[self-consistent phonons (a learned potential corrected by PBEsol, on DFT's structure as the potential relaxed it when warm)] cubic CsPbCl3, temperature: 500: lowest dynamically stable temperature from SCPH with a PBEsol-corrected potential = 590 K, anharmonicity measure σ at 500 K excluding zero-point motion (SCPH, PBEsol-corrected potential) = 0.62